DFT results

crystal, system, functional, remark, result
am-InGaZnO4 with a surface OH concentration of 6.9 per nm², "O atom (in HMoO3; bonded to H and Mo; accepting an H bond from O, donating an H bond to O) of the adsorbed product of the step O-MoO2Cl* + H2O → O-MoO2(OH)* + HCl (earlier: MoO2Cl2 binds at O-H and loses Cl as HCl), coverage 0.86 per nm²", HSE06 ΔSCF on r2SCAN+rVV10 geometries, "not checked against measurements; one small patch, and a learned potential made the glass; the surface is metastable, as it has a lower form; the product may have lower forms", O 1s XPS chemical shift referenced to the O atom bonded to Mo in the free MoO2Cl2 molecule -1.90 eV
α-cristobalite SiO2(101) with 4.9 single silanols per nm², "reaction O-Hf(C5H5)(NMe2)2* + H2O → O-Hf(NMe2)2(OH)* + CpH (co-reactant's ligand exchange; following O-H* + HfCp(NMe2)3 → O-Hf(C5H5)(NMe2)2* + HNMe2; the grafted Hf is bonded to one O of the surface), 1.63 nm² cell", transition-state theory on HSE06-D3(BJ)//r2SCAN+rVV10, r2SCAN+rVV10 missed its lab check on barriers; a higher saddle may lie on the way, "log10 k (s⁻¹) for barrier crossing from the adsorbed state, 300 °C 4.3; log10 k (s⁻¹) for barrier crossing from the adsorbed state, 400 °C 5.6"